According to r2SCAN meta-GGA, ZrTi4N6 (space group Cmcm) has a real relative permittivity (n² − k²) at 633 nm of 5.7 and an imaginary part of the dielectric function at 633 nm of 2.6. At the r2SCAN meta-GGA level, Sc2ZrSi2 (space group P4/mbm) shows a real relative permittivity (n² − k²) at 633 nm of 3.2 and an imaginary part of the dielectric function at 633 nm of 14. At the r2SCAN meta-GGA level, PdCu5Ge2 (space group Pbam) shows a real relative permittivity (n² − k²) at 633 nm of -13 and an imaginary part of the dielectric function at 633 nm of 8.4. At the r2SCAN meta-GGA level, LaY2MgN (space group P4/mmm) shows a real relative permittivity (n² − k²) at 633 nm of 4.3 and an imaginary part of the dielectric function at 633 nm of 18.